{"formula": "FrAgO", "sg": "I4/mmm", "xc": "r2SCAN+rVV10", "hole mass (in the ab plane) [m_e]": 5.6, "hole mass (along c) [m_e]": 0.99}
{"formula": "Ag₄TeO₅", "sg": "I4/m", "xc": "DFT-r2SCAN", "electron density of states mass [m_e]": 0.45, "effective density of conduction states at 300 K [per cm³]": 7.5e+18, "distance to the next conduction band [eV]": 3.17, "hole mass [m_e]": 2.6, "hole density of states mass [m_e]": 2.7, "effective density of valence states at 300 K [per cm³]": 1.1e+20}
{"formula": "Y₂IrPd", "sg": "Fm3̄m", "xc": "DFT-r2SCAN", "unscreened plasma energy of free electrons [eV]": 5.54, "lowest plasmon [eV]": 10.59, "plasmonic quality −ε1/ε2 at 633 nm": 0.48, "sunlight absorbed by an opaque piece [%]": 41, "daylight through a 10 nm film [%]": 38, "mean interband ε2 from 800 to 2500 nm": 24}
{"formula": "AlIrO₄", "sg": "Cmmm", "xc": "DFT-r2SCAN", "largest spin moment within a sphere [μB]": 0.67}